DFT results

PET-OMAD-S (machine-learned potential) predicts that CaGaSiH [#156] (fixed CaGaGeH cell) (remark: without LO-TO splitting) has a maximum zone-center phonon frequency (no LO-TO splitting) of 1129 cm-1.
SevenNet-l3i5 (machine-learned potential) predicts that SrPtZn [#46] (remark: without LO-TO splitting) has a maximum zone-center phonon frequency (no LO-TO splitting) of 152 cm-1.
optB88-vdW predicts that Na2Cd3Te4 [P-43m] (remark: doubtful; without LO-TO splitting) has a maximum zone-center phonon frequency (no LO-TO splitting) of 187 cm-1.
MACE-MPA-0+D3(BJ) (machine-learned potential) predicts that CdZn5S4Se2 [#156] (remark: without LO-TO splitting) has a maximum zone-center phonon frequency (no LO-TO splitting) of 335 cm-1.
GGA-PBE gives ScCu2GaO4 [#164] (remark: without LO-TO splitting) a maximum zone-center phonon frequency (no LO-TO splitting) of 713 cm-1.
WC predicts that WC-type vanadium(IV) carbide (under biaxial strain of +2% in the (0001) plane) (remark: without LO-TO splitting) has a maximum zone-center phonon frequency (no LO-TO splitting) of 505 cm-1.
GGA-PBEsol predicts that an ultrathin sheet of tungsten(IV) selenide (WSe2) (in-plane strain: +1%, biaxial) (remark: without LO-TO splitting) has a maximum zone-center phonon frequency (no LO-TO splitting) of 306 cm-1.
GGA-PBEsol predicts that B2 TaRu [Pm-3m] (remark: without LO-TO splitting) has a maximum zone-center phonon frequency (no LO-TO splitting) of 145 cm-1.
PET-MAD-S 1.6 (machine-learned potential) predicts that SnGeO4 [#65] (ε_[010] = +1.5%, uniaxial) (remark: without LO-TO splitting) has a maximum zone-center phonon frequency (no LO-TO splitting) of 787 cm-1.
rVV10 gives Hf3ZrS8 [P-3m1] (on the lattice of Hf3TiS8) (remark: without LO-TO splitting) a maximum zone-center phonon frequency (no LO-TO splitting) of 347 cm-1.
PET-OMat-S (machine-learned potential) gives Pd2Ni7Sn3 [#156] (remark: without LO-TO splitting) a maximum zone-center phonon frequency (no LO-TO splitting) of 236 cm-1.
GGA-PBE gives La7Co3 [#186] (remark: without LO-TO splitting) a maximum zone-center phonon frequency (no LO-TO splitting) of 133 cm-1.